DFT results

| compound | system | theory | remark | magnetic moment of the Ni solute [μB] |
|---|---|---|---|---|
| Ni-decorated Σ5 (210)[001] symmetric tilt GB in face-centred cubic Rh | substitutional at Rh site, 3.1 solute atoms/nm² | LDA | the functionals differ on the solute's moment | 0.00 |
| symmetric Σ5 [001] tilt grain boundary on the (310) plane of CsCl-type RuAl containing Ni in place of Al | areal solute density 3.55 atoms/nm² | r2SCAN | the functionals differ on the solute's moment | 0.33 |